Computed values

Formula, Space group, Method, Result
Sr2Mg5Au3, "Cmc2_1, no. 36", r2SCAN meta-GGA, closest Mg–Au contact distance 2.76 Å; closest Sr–Au contact distance 3.07 Å
Ba3PdAu, "C2/m, no. 12", r2SCAN meta-GGA, imaginary dielectric function ε_2 (interband only) at 3 eV 7.4; imaginary dielectric function ε_2 (interband only) at 5 eV 4.7